Computed values

HSE06-D3(BJ)//r2SCAN+rVV10 predicts that the ligand transfer F* + CCl4 → Cl* + CFCl3, which hands Cl to a top Al atom (originally bonded to 5 F) on 5-coordinate surface site on α-AlF₃(011̄2) (1.92 nm² cell) (remark: not checked against measurements) has an initial-state adsorption energy E_ads (negative values indicate binding) of -0.56 eV and a reaction energy to the adsorbed products, referenced to the separated reactants, excluding desorption of 0.02 eV. HSE06-D3(BJ)//r2SCAN+rVV10 predicts that the ligand transfer F* + Hacac → acac* + HF, which hands acac to the added Hf atom (originally bonded to 6 F) on HfF₄(100) with one added HfF₄ unit (1.52 nm² cell) (remark: not checked against measurements) has an initial-state adsorption energy E_ads (negative values indicate binding) of -1.88 eV, an energy of the separated products relative to the separated reactants of -0.88 eV, a reaction energy to the adsorbed products, referenced to the separated reactants, excluding desorption of -1.27 eV, an energy to desorb the gaseous product of 0.39 eV and an overall reaction energy for the lowest-energy surface structure found, separated reactants to separated products of -1.12 eV. RPBE//r2SCAN+rVV10 predicts that the etch step PF3(g) → F (on 1 Al) + PF2 (on 1 Al and 1 O), with the surface's Al-O parted (PF3 breaking its P-F bond) on bare α-Al2O3(0001) (1.37 nm² cell) (remark: not checked against measurements) has a binding energy of the reactant to the surface (negative if bound) of -0.09 eV and a reaction energy ΔE_r (product relative to isolated reactants) of -1.26 eV. ωB97M-V//r2SCAN+rVV10 predicts that the etch step *HfBr2 + HBr(g) → *HfBr2-Br + H (on 1 O), where Br is shared with Hf (HBr splitting its H-Br bond; once the site has reacted with 2 HBr) on bare m-HfO₂(001) surface (1.06 nm² cell) (remark: not checked against measurements; the surface is metastable, as it has a lower form) has an initial-state adsorption energy E_ads (negative values indicate binding) of -0.30 eV. r2SCAN+rVV10 gives the ligand transfer Cl* + Zn(C2H5)2 → C2H5* + ZnCl(C2H5), which hands C2H5 to a top Ga atom (originally bonded to 3 N and 2 Cl) on GaN (0001) slab carrying 0.75 Cl per top Ga (1.05 nm² cell) (remark: not checked against measurements; the polar slab has an unscreened field) an initial-state adsorption energy E_ads (negative values indicate binding) of -0.63 eV and a reaction energy to the adsorbed products, referenced to the separated reactants, excluding desorption of -0.76 eV. HSE06-D3(BJ)//r2SCAN+rVV10 gives the etch step Br2(g) → Br (on a further Ge) + Br (on a further Ge), with the surface's Ge-Ge and Ge-Ge parted, and Ge-F formed, and Ge-F parted (the first reaction of Br2 near the Ge-Ge back bond of (*Ge)GeF3; once the site has reacted with 2 F2) on Ge(111) whose top-layer Ge atoms each carry one F (1.25 nm² cell) (remark: not checked against measurements; an adsorbed atom starts beneath the surface) an initial-state adsorption energy E_ads (negative values indicate binding) of -0.27 eV and a ΔE from the separated reactants to the product of -0.34 eV. RPBE//r2SCAN+rVV10 predicts that the reaction SiH2Cl2 → SiH2Cl* + Cl* (dissociative adsorption) on clean (111) surface of Al (1.10 nm² cell) (remark: not checked against measurements) has a binding energy before reaction (negative if bound) of 0.04 eV, a ΔE_rxn from the separated reactants to the product of 0.02 eV and a reaction energy at the most stable site found, from separated reactants to product of -0.11 eV. HSE06-D3(BJ)//r2SCAN+rVV10 predicts that the reaction TiCl4 → TiCl3* + Cl* (dissociative adsorption) on bare m-ZrO₂(1̄11) (1.33 nm² cell) (remark: not checked against measurements) has an initial-state adsorption energy ΔE_ads (negative if energetically favourable) of -3.39 eV, a ΔE_rxn (separated reactants → product) of -3.39 eV and a reaction energy from the separated reactants to the product, at the best site found of -3.43 eV. HSE06-D3(BJ)//r2SCAN+rVV10 predicts that the reaction Si-H* + P(NMe2)3 → Si-P(NMe2)2* + HNMe2 (ligand exchange on a hydrogen-ended surface) on Si(100)-(2×1):H (one H per dimer atom) (1.18 nm² cell) (remark: not checked against measurements) has an initial-state adsorption energy ΔE_ads (negative if energetically favourable) of -0.60 eV, an E_rxn (non-interacting reactants to non-interacting products) of -0.55 eV and a ΔE from infinitely separated reactants to infinitely separated products for the best of the sites tested of -0.69 eV. HSE06-D3(BJ)//r2SCAN+rVV10 with a ωB97M-V cluster correction gives the etch step (*Ge)GeCl3 + HCl(g) → *GeH + GeCl4(g) (HCl breaking the last Ge-Ge back bond; once the site has reacted with 2 Cl2) on Si0.5Ge0.5(100)-(2×1), with one Cl on each dimer atom (at the Ge that starts bonded to Cl at 2.17, Cl at 2.17, Cl at 2.18 and Ge at 2.57 Å, whose 2.57 Å bond breaks, 1.22 nm² cell) (remark: not checked against measurements; includes the strain of a crowded layer; one random arrangement of the alloy) a binding energy of the reactant to the surface (negative if bound) of -0.20 eV. r2SCAN+rVV10 predicts that the reaction NH2(g) + H* → NH3(g) (abstraction by a radical) at a surface C atom on H-covered diamond(111) (0.88 nm² cell) (remark: not checked against measurements) has a binding energy before reaction (negative if bound) of -0.19 eV, a reaction energy with both reactants and products at infinite separation of -0.42 eV, a reaction energy to the adsorbed product state, referenced to the separated reactants, before desorption of -0.65 eV and a desorption energy of the volatile product of 0.24 eV. r2SCAN+rVV10 predicts that the reaction O-Sn(OMe)3* + H2O → O-Sn(OH)(OMe)2* + MeOH (co-reactant's ligand exchange; following O-H* + Sn(OMe)4 → O-Sn(OMe)3* + MeOH; the grafted Sn is bonded to one O and one OH of the surface) on hydroxylated rutile SnO2(110), with 4.7 terminal OH and 4.7 bridging OH per nm² (1.29 nm² cell) (remark: not checked against measurements; sensitive to the slab's thickness; the starting surface has a lower form) has an initial-state adsorption energy ΔE_ads (negative if energetically favourable) of -0.79 eV, an E_rxn (non-interacting reactants to non-interacting products) of 0.06 eV, a ΔE from infinitely separated reactants to infinitely separated products for the best of the sites tested of -0.11 eV, a ΔE_rxn from separated reactants to products still adsorbed on the surface of -0.55 eV and an energy of desorption of the volatile reaction product of 0.61 eV. ωB97M-V//r2SCAN+rVV10 gives the reaction N-H* + HfBr4 → N-HfBr3* + HBr (first ligand exchange) on β-phase Si₃N₄(0001) with surface group densities of 6.0 nm⁻² (NH₂) and 6.0 nm⁻² (NH) (1.50 nm² cell) (remark: not checked against measurements) a binding energy before reaction (negative if bound) of -1.34 eV. r2SCAN+rVV10 predicts that the reaction Sb(CH3)3(g) → Sb(CH3)2* + CH3* (dissociative adsorption; Sb(CH3)2 goes to the P atom and CH3 to the In atom) at two top atoms that face each other across a trough (bare In and bare P) on clean InP(110) surface (1.47 nm² cell) (remark: not checked against measurements) has an initial-state adsorption energy ΔE_ads (negative if energetically favourable) of -1.11 eV and a ΔE_rxn (separated reactants → product) of -0.68 eV. r2SCAN+rVV10 predicts that the reaction O-Sn(iPr)(NMe2)2* + H2O → O-Sn(iPr)(NMe2)(OH)* + HNMe2 (co-reactant's ligand exchange; following O-H* + Sn(iPr)(NMe2)3 → O-Sn(iPr)(NMe2)2* + HNMe2; the grafted Sn is bonded to one O of the surface) on hydroxylated bixbyite In₂O₃(111) (3.4 bridging OH nm⁻²) (1.78 nm² cell) (remark: not checked against measurements) has a binding energy before reaction (negative if bound) of -0.80 eV, a reaction energy with both reactants and products at infinite separation of 0.20 eV, an E_rxn at the most stable site found (separated products vs. separated reactants) of -0.17 eV, a reaction energy to the adsorbed product state, referenced to the separated reactants, before desorption of -1.21 eV and a desorption energy of the volatile product of 1.41 eV. ωB97M-V//r2SCAN+rVV10 with a CCSD(T) cluster correction predicts that the etch step (*O)2Si(OH)2 + HF(g) → (*O)SiF(OH)2 + *OH (HF breaking the Si-O back bond) on amorphous SiO2 with 4.1 OH per nm² (at a site where one Si atom starts bonded to O at 1.60, O at 1.63, O at 1.64, O at 1.64 Å, 1.45 nm² cell) (remark: not checked against measurements; one patch of a glass that a learned potential made; one site of one small amorphous model; the surface is metastable, as it has a lower form) has an initial-state adsorption energy E_ads (negative values indicate binding) of -0.68 eV and a ΔE from the separated reactants to the product of -0.49 eV.